| compound | theory | remark | result |
|---|---|---|---|
| F-43m BN(100) on I-42m Zr3GeO8(001) | r2SCAN+rVV10 | - | work of separation 4.70 J/m²; shortest distance across 1.55 Å; interface dipole 3.58 eV |
| film of trigonal La2O3(0001) on cubic BeS(110) | r2SCAN+rVV10 | - | work of separation 1.36 J/m²; shortest distance across 1.56 Å; interface dipole -2.10 eV |
| film of monoclinic Y2GeO5(10-1) on cubic KBr(100) | r2SCAN+rVV10 | - | work of separation 0.73 J/m²; shortest distance across 2.55 Å; interface dipole 1.26 eV |
| film of Pt(111) on La2SiO5(100) | r2SCAN+rVV10 | this method failed a lab check: a work of adhesion's change between two substrates | work of separation 1.23 J/m²; work of adhesion (at most twice the metal's surface energy) 1.23 J/m²; contact angle 114 degrees |